Q: What does DFT-r2SCAN give for TiMn4Mo5 (space group P4/mmm) (remark: doubtful)?
A: The theoretical density is 8.579 g/cm³, the ⟨d_NN⟩ is 2.645 Å, the unit-cell parameter a is 3.058 Å, the c-axis lattice parameter is 15.47 Å and the average Ti-site bond length (8 nearest neighbors) is 2.718 Å.

Q: What does DFT-PBEsol give for ZrZnPbAl intermetallic (space group Pmmm)?
A: The theoretical density is 8.426 g/cm³, the ⟨d_NN⟩ is 2.938 Å, the unit-cell parameter a is 4.146 Å, the b-axis lattice constant is 4.163 Å, the c-axis lattice parameter is 4.461 Å and the average Pb-site bond length (12 nearest neighbors) is 3.011 Å.

Task: estimate the PBE0 result for Ba5BiSbO2 (space group Cm).
Answer: calculated E_gap 2.18 eV

Q: What does DFT-HSE06 give for ordered Mg0.5Zn0.5Se (space group R3m) (+1.6% biaxial strain in the (10-10) plane)?
A: The calculated E_gap is 2.52 eV.

Task: estimate the DFT-r2SCAN result for the lead mercury sulfide PbHgS2 (space group P3m1) (at 2 GPa).
Answer: volume per atom 29.1 Å3/atom

Q: What does DFT-HSE06 give for the niobium tungsten molybdenum selenide NbWMoSe6 (space group P3m1) (on the lattice of NbWMoS6)?
A: The calculated E_gap is 0.00 eV.

Task: estimate the HSE03 result for Mn5Sn6 (space group Immm) (on the lattice of Mn5Ga6).
Answer: magnetic moment 1.16 μB per atom

Task: estimate the DSH result for C2H8N2 (space group P2_1/c) (at 4 GPa).
Answer: calculated E_g (direct) 8.239 eV

Q: What does DFT (LDA) give for TiMnCo6 (space group P4/mmm) (+1.5% biaxial strain in the (001) plane)?
A: The DOS within ~0.2 eV of E_F is 1.232 states/eV per atom, the largest local magnetic moment (spin contribution) is 1.397 μ_B and the spin polarization near E_F is 23.55 %.

Task: estimate the optPBE-vdW result for MnBSn (space group P21/m).
Answer: DOS within ~0.2 eV of E_F 0.547 states/eV per atom

Q: What does SOGGA11-X give for the cesium sodium phosphide CsNa2P (space group Pmmn)?
A: The calculated E_g (direct) is 2.321 eV.

Q: What does PET-MAD-S 1.6 (machine-learned potential) give for Na2MgZrSeS3 (space group Pm)?
A: The volume per atom is 20.9 Å3/atom.

Q: What does MACE-MPA-0 (machine-learned potential) give for the tin chromium selenide Sn2Cr3Se8 (space group C2/m)?
A: The formation enthalpy is -0.44 eV per atom.

Task: estimate the MGGAC result for Ti4IrCo intermetallic (space group P4/mmm) (+3.6% shear strain between [100] and [001]).
Answer: DOS within ~0.2 eV of E_F 0.524 states/eV per atom and spin polarization near E_F 5.09 %

Q: What does vdW-DF3-opt2 give for Fe3Ir intermetallic (space group P6_3/mmc) (+3% biaxial strain in the (0001) plane, other dimensions held)?
A: The DOS within ~0.2 eV of E_F is 1.349 states/eV per atom.

Task: estimate the DFT-PBEsol result for Ta2HfSiC4 (space group P3m1) (remark: without LO-TO splitting).
Answer: highest-frequency Γ mode without LO–TO splitting 725 1/cm